Mo4S7Se (Pm), +2.25% uniaxial strain along [010] by PET-OMAD-S+D3(BJ) (machine-learned potential) => strain energy Es 5.341 meV/atom, uniaxial stress (tension positive) 4.594 GPa
Ba₂ZrTiO₆ (P4/mmm, tetragonal), under biaxial strain of +1% in the (110) plane by PBE => strain energy Es 2.534 meV/atom, avg. in-plane stress (+ = tension) 3.048 GPa